Task: estimate the SevenNet-0 (machine-learned potential) result for Ag2SrBaSe3 (Cm, no. 8).
Answer: shear modulus (VRH average) 13.37 GPa, Hill Young's modulus E_H 35.75 GPa, highest zone-center phonon frequency of the computed cell 150.4 cm^-1, enthalpy of mixing ΔH_mix from the C2/m end members Ba2Ag2Se3 and Sr2Ag2Se3 7.073 meV/atom, isotropic Poisson ratio (VRH) 0.337 and polycrystalline longitudinal sound velocity 3.069 km s⁻¹

Task: estimate the PET-OMat-S (machine-learned potential) result for Ni2IrRuSi8 (P4/mmm, no. 123).
Answer: shear modulus (VRH average) 44.41 GPa, Hill Young's modulus E_H 121.5 GPa, elastic stiffness c11 188.8 GPa, elastic stiffness c12 129.5 GPa, elastic stiffness c13 134.1 GPa and elastic stiffness c33 209.0 GPa

Q: What does PET-OMat-S (machine-learned potential) give for Al2InPAs2 (I-4m2, no. 119)?
A: The shear modulus (VRH average) is 35.00 GPa, the Hill Young's modulus E_H is 88.90 GPa, the elastic stiffness c11 is 118.9 GPa, the elastic stiffness c12 is 27.18 GPa, the elastic stiffness c13 is 48.48 GPa and the elastic stiffness c33 is 93.80 GPa.

Q: What does PET-OMat-S (machine-learned potential) give for PtCo3Si4 (R3, no. 146)?
A: The shear modulus (VRH average) is 75.48 GPa, the Hill Young's modulus E_H is 201.8 GPa, the elastic stiffness c11 is 307.4 GPa, the elastic stiffness c12 is 154.6 GPa, the elastic stiffness c13 is 147.3 GPa and the elastic stiffness c33 is 348.8 GPa.

Task: estimate the PET-OMAD-S (machine-learned potential) result for NbRhBa2O6 (Fm-3m, no. 225).
Answer: shear modulus (VRH average) 92.46 GPa, Hill Young's modulus E_H 235.2 GPa, elastic stiffness c11 322.3 GPa, elastic stiffness c12 96.94 GPa, elastic stiffness c44 80.98 GPa and isotropic Poisson ratio (VRH) 0.272

Q: What does DFT-PBEsol give for GaRb3H6 (Fm-3m, no. 225)?
A: The shear modulus (VRH average) is 6.34 GPa, the Hill Young's modulus E_H is 17.36 GPa, the elastic stiffness c11 is 42.50 GPa, the elastic stiffness c12 is 11.96 GPa and the elastic stiffness c44 is 3.18 GPa.

Task: estimate the PET-OMat-S (machine-learned potential) result for Al2SiTe (I-42d, no. 122).
Answer: shear modulus (VRH average) 28.09 GPa, Hill Young's modulus E_H 71.71 GPa, elastic stiffness c11 78.74 GPa, elastic stiffness c12 39.81 GPa, elastic stiffness c13 40.38 GPa and elastic stiffness c33 82.53 GPa

Q: What does PET-OMat-S (machine-learned potential) give for CaRu2SiP (I4mm)?
A: The shear modulus (VRH average) is 75.55 GPa, the Hill Young's modulus E_H is 186.7 GPa, the elastic stiffness c11 is 257.4 GPa, the elastic stiffness c12 is 88.43 GPa, the elastic stiffness c13 is 67.72 GPa and the elastic stiffness c33 is 145.5 GPa.

Task: estimate the Stillinger-Weber (force field) result for ZnCd4S3Te2 (R3m, no. 160).
Answer: shear modulus (VRH average) 28.24 GPa, Hill Young's modulus E_H 73.36 GPa, elastic stiffness c11 100.5 GPa, elastic stiffness c12 41.63 GPa, elastic stiffness c13 39.22 GPa and elastic stiffness c33 106.3 GPa

Q: What does PET-OMat-S (machine-learned potential) give for TiGeAs (I4mm, no. 107)?
A: The shear modulus (VRH average) is 78.93 GPa, the Hill Young's modulus E_H is 188.6 GPa, the elastic stiffness c11 is 182.0 GPa, the elastic stiffness c12 is 81.48 GPa, the elastic stiffness c13 is 56.40 GPa and the elastic stiffness c33 is 176.7 GPa.

Q: What does DFT-PBEsol give for In4BiSb3 (P-43m)?
A: The shear modulus (VRH average) is 18.77 GPa, the Hill Young's modulus E_H is 48.82 GPa, the highest zone-center phonon frequency of the computed cell is 169.0 cm^-1, the enthalpy of mixing ΔH_mix from the F-43m end members InSb and InBi is 3.712 meV/atom, the isotropic Poisson ratio (VRH) is 0.300 and the polycrystalline longitudinal sound velocity is 3.297 km s⁻¹.

Q: What does PET-OMAD-S (machine-learned potential) give for La6SbAs3Se2 (C2, no. 5)?
A: The shear modulus (VRH average) is 20.49 GPa, the Hill Young's modulus E_H is 55.64 GPa, the isotropic Poisson ratio (VRH) is 0.357, the polycrystalline longitudinal sound velocity is 3.827 km s⁻¹, the transverse sound velocity v_t of the polycrystalline aggregate is 1.802 km s⁻¹ and the θ_D^el is 195.8 K.

Task: estimate the SevenNet-l3i5 (machine-learned potential) result for MnTi3Nb2 (R-3m, no. 166) (remark: doubtful: it relaxed to a cell whose proportions differ from the given one's by over 8%).
Answer: shear modulus (VRH average) 29.53 GPa, Hill Young's modulus E_H 82.84 GPa, elastic stiffness c11 177.8 GPa, elastic stiffness c12 104.0 GPa, elastic stiffness c13 135.3 GPa and elastic stiffness c33 191.5 GPa

Task: estimate the DFT-PBEsol result for arsenopyrite-type FeSbS.
Answer: shear modulus (VRH average) 106.9 GPa, Hill Young's modulus E_H 255.9 GPa, isotropic Poisson ratio (VRH) 0.197, polycrystalline longitudinal sound velocity 6.246 km s⁻¹ and transverse sound velocity v_t of the polycrystalline aggregate 3.837 km s⁻¹

Task: estimate the SevenNet-l3i5 (machine-learned potential) result for Sr2SnO2Se2 (C2/m).
Answer: shear modulus (VRH average) 18.63 GPa, Hill Young's modulus E_H 48.82 GPa, highest zone-center phonon frequency of the computed cell 528.0 cm^-1, isotropic Poisson ratio (VRH) 0.310, polycrystalline longitudinal sound velocity 3.625 km s⁻¹ and transverse sound velocity v_t of the polycrystalline aggregate 1.901 km s⁻¹

Q: What does rVV10 give for Sb2S2Se (R-3m, no. 166)?
A: The shear modulus (VRH average) is 22.74 GPa, the Hill Young's modulus E_H is 57.09 GPa, the elastic stiffness c11 is 88.77 GPa, the elastic stiffness c12 is 29.48 GPa and the elastic stiffness c13 is 23.00 GPa.